Computed values

| crystal | symmetry | system | method | remark | result |
|---|---|---|---|---|---|
| O diffusion into the Rh(111) surface | - | 1.8 O atoms/nm², from its most stable site on the surface to that up to 2.15 Å deep | rev-vdW-DF2 | - | ZPE-uncorrected overall barrier 3.38 eV; ΔE$_{ZPE}$ (transition state minus initial state) -0.01 eV; frequency factor at 300 °C 5.7e+12 s⁻¹ |
| diamond cubic Si | Fd-3m | interstitial Cd, charge +1, spin 1/2, about Td symmetry, nucleus: Si with 4 Si at 2.35 to 2.36 Å, 4.55 Å from the atom with the most spin, mean of 12 alike | r2SCAN on HSE06 geometries | this charge is never the stable one; probably depends on the cell's size | integrated spin magnetization in the atom's Voronoi volume 0.010 electrons |
| Ir | No. 225 | under a constant hydrostatic pressure of 8 GPa, in tension along [111], other stresses relaxed, stress and strain counted from the hydrostatic state | DFT-PBEsol | - | true tensile stress σ at ε = 1% 7.17 GPa; true tensile stress σ at ε = 2.5% 17.0 GPa; true tensile stress σ at ε = 5% 30.9 GPa; true tensile stress σ at ε = 7.5% 42.0 GPa |
| ring cleavage of surface-bound cyclo[C(CH$_2$CH$_3$)(O)CHCHCHCH] to give the open-chain species CH$_3$CH$_2$C(O)CHCHCHCH* on Mo(110) | - | - | harmonic transition-state theory on RPBE//rev-vdW-DF2 | - | log10 of the forward rate constant in s⁻¹ at 200 °C 4.8; log10 of the forward rate constant in s⁻¹ at 300 °C 6.2; log10 of the forward rate constant in s⁻¹ at 400 °C 7.2; 300 °C reverse rate constant, log10(k/s⁻¹) 2.7 |
| uncovered GaN (10-10) crystal face | - | etch step COF2(g) → COF (on 1 Ga and 1 N) + F (on 1 Ga) (COF2 breaking its C-F bond), 0.99 nm² cell | r2SCAN+rVV10 | the saddle covers only a later part of the step; charges from the smooth valence density | Σq_Bader (gas-derived atoms, TS) -0.48 e |
| CuAuSn | I4/mmm | - | DFT-PBEsol | - | cell parameter a 4.081 angstrom; c-axis length 12.7779 angstrom |
| gaseous Zn(tBu) | - | name: (tert-butyl)zinc | ωB97M-V//ωB97X-D3(BJ) | not checked against measurements | vertical ionization energy 6.72 eV; adiabatic ionization energy 6.60 eV; vertical EA 0.81 eV; EA_adiab 0.88 eV; VDE of the anion 0.95 eV |
| isolated system of one neutral nickel atom and one neutral arsenic atom | - | lowest electronic state found, relative to the separate atoms | scalar-relativistic MP2 | not checked against measurements | interatomic potential at 2 Å -1.986 eV |
| gallium dangling bond back-bonded to three nitrogen atoms near the interface of SiO$_2$ on polar GaN faces | - | 0.7 Å into the GaN from interface 1, the Ga face, (0001), of GaN against SiO2, total charge +1, reaction: Ga-H + H on an anion → bare Ga + H2 | HISS | one path at one site in one model; not checked against measurements | energy of the initial configuration referenced to the lone neutral dangling bond, a free H$_2$ molecule and a hole at the GaN VBM -3.57 eV; saddle-point energy referenced to the lone neutral dangling bond, a free H$_2$ molecule and a hole at the GaN VBM -3.07 eV; relative energy of the final state (zero = isolated neutral dangling bond + H$_2$ gas + hole at E$_V$ of GaN) -3.28 eV |
| aqueous equilibrium [Cd(HO2)2(H2O)4] + HO2⁻ ⇌ [Cd(HO2)3(H2O)2]⁻ + 2 H2O | - | ligand, in any protonation state: peroxide | r2SCAN-D4/SMD//B3LYP-D4 with no outer waters | the same calculation in ωB97M-V/SMD missed its lab check; the method's mean absolute error on like measurements is 8.8 log units | log₁₀ K$_{bind}$ (25 °C) 7.5 |
| amorphous Al$_2$O$_3$ film on amorphous In$_3$GaZn$_2$O$_8$ | - | O atom (bonded to 1 Al at 1.76 Å, 1 Ga at 1.99 Å and 1 In at 2.26 Å; 2.7 Å from the defect's centre; 0.6 Å into the amorphous In3GaZn2O8 from the interface) at an O vacancy (charge 0; 2.8 Å into the amorphous In3GaZn2O8 from the interface) in a stack | PBEsol ΔSCF on HSE06 geometries | atoms' shifts narrowly missed their lab check; one small model of the interface; includes a wider rearrangement of the stack | total minus initial-state O 1s BE shift, both measured from the mean line inside the amorphous In$_3$GaZn$_2$O$_8$ with the defect absent 0.39 eV |
| orthorhombic Pca2_1 Hf$_{0.5}$Zr$_{0.5}$O$_2$ with La and Ce on 12.5% and 6.25% of the cation sites and compensating V_O on 3.12% of the O sites | - | stress-free, one quasi-random Hf13Zr13La4Ce2O62 cell | DFT-HSE06 | not checked against measurements; the polar phase is strongly distorted | calculated band gap E$_g$ (counting any defect levels) 3.6 eV |
| CN* dissociation to C* and N* on the Al/Ni termination of NiAl(110) | - | - | harmonic transition-state theory on rev-vdW-DF2 | this method missed its lab check on barriers | log10 of the forward rate constant in s⁻¹ at 200 °C -7.2; log10 of the forward rate constant in s⁻¹ at 300 °C -3.8; log10 of the forward rate constant in s⁻¹ at 400 °C -1.3; log10 of the reverse rate coefficient in s⁻¹ per surface site at 300 °C, for unit coverages of the reacting species -2.0 |
| gaseous Cu(NH2)(acac)⁻ | - | singlet, anion of: (acetylacetonato)(amido)copper | ωB97X-D3(BJ) | - | Hirshfeld charge q(Cu) 0.20 e; net charge on the amido ligand from Hirshfeld population analysis -0.52 e; Hirshfeld charge of the acetylacetonate ligand -0.69 e |
| the second intermediate in the aqueous cleavage of the Si-O bond of Si(OH)F2-OSiH3 (a cluster model of SiO2) by F⁻ with NH4⁺ | - | 3 further explicit waters, etchant at 1 mol/L, its parts already together, associative path; at this point: adduct | B3LYP-D4/C-PCM | - | silicon–oxygen separation along the bond to the leaving group 1.749 angstrom |
| TiN(111) with θ(O) = 1 at the next N sites and θ(H) = 1/3 on top of the O | - | reaction O-[C5H13O2Si]* + Hf(NMe2)4 → O-Hf(NMe2)3* + [C5H13O2Si]NMe2 (Hf(NMe2)4 = tetrakis(dimethylamido)hafnium) at a full inhibitor layer of trimethoxy(propyl)silane (bound by Si(nPr)(OMe)3 + H* → SiC5H13O2* + CH4O; 1.8 per nm²), 1.62 nm² cell | r2SCAN+rVV10 | not checked against measurements; from a constrained structure, not a true saddle; other bonds change too | transition-state energy relative to the separated reactants 3.59 eV; transition-state energy relative to the adsorbed state 4.58 eV |
| amorphous Al2O3 between W(110) electrodes with 6.2 more O per nm² | - | W atom (bonded to 2 O at 2.02 to 2.20 Å and 7 W at 2.61 to 3.27 Å; in the electrode's outer plane) in a stack | r2SCAN ΔSCF | atoms' shifts narrowly missed their lab check; one small model of the interface; the stack has a lower, rebuilt form | W 4f7/2 core-level binding energy referenced to E$_F$ and calibrated against one experimental peak 31.48 eV; XPS binding-energy shift of W 4f referenced to the average line in the electrode's interior 0.37 eV |
| Al$_3$Ta-on-Al$_3$Ta(110) thermal ALD (Al-terminated starting surface, TaBr$_5$ pulse then Al(CH$_3$)$_3$ pulse) | - | doses: 10 Pa for 2 s then 100 Pa for 10 s, with 5 s purges | a mean-field microkinetic model on rev-vdW-DF2 (worse than guessing on published processes) | this model missed its lab check; saturation is unsure, as dense layers rebuild the surface; no growth of Al3Ta; that may be false, as this functional puts deposition too far uphill | net GPC (Al, 100 °C) 0.00 atoms/nm²; net GPC (Ta, 100 °C) 0.031 atoms/nm² |
| hydrogen-free silicon oxycarbide glass with 9 atomic percent carbon (simulated as Si$_{42}$C$_{10}$O$_{64}$) | - | reaction Si-O + HF → Si-F + H-O of one molecule with one Si-O bond, at one 1.61 Å bond picked as typical, with the attacked Si bonded to 4 O, and the leaving O to 2 Si at an angle of 122° to the bond, before the molecule comes | r2SCAN+rVV10 | the glass is a bond-switching model | QTAIM charge of the attacked Si center 3.24 e; leaving O Bader charge -1.62 e |
| the gas-phase dissociative ionization e⁻ + Ga(MeCp) → Ga + MeCp⁺ + 2 e⁻ | - | - | CCSD(T)//ωB97X-D3(BJ) | not checked against measurements; a ground state's spin is unsure | reaction threshold energy from thermochemistry at 0 K 11.67 eV |
| Mo-substituted Hf$_{0.5}$Zr$_{0.5}$O$_2$ in the antipolar orthorhombic Pbca structure with 12.5% dopant and 6.25% compensating vacancies, both on the cation sublattice | - | stress-free, one quasi-random Zr14Hf12Mo4O64 cell | r2SCAN+rVV10 | not checked against measurements | calculated band gap E$_g$ (counting any defect levels) 2.0 eV |
| gaseous SnFCl | - | name: chlorofluorotin | ωB97X-D3(BJ) | - | Hirshfeld charge q(Sn) 0.57 e; Hirshfeld charge q(F) -0.32 e; Hirshfeld charge q(Cl) -0.24 e |
| monoclinic (P21/c) ZrO2 with Ge on 6.25% of the cation sites | - | clamped to the polar phase's (001) plane at +2% biaxial strain, in its own lowest orientation, one quasi-random Zr30Ge2O64 cell | r2SCAN+rVV10 | not checked against measurements | relative energy with respect to the ferroelectric Pca2_1 film -55.3 meV per formula unit |
| LaCl$_3$(10-10) | - | reaction La* + CO(g) → La(CO)* at a top La atom (originally bonded to 8 Cl), 1.96 nm² cell | RPBE//r2SCAN+rVV10 | not checked against measurements | reaction energy for uptake of the ligand -0.14 eV |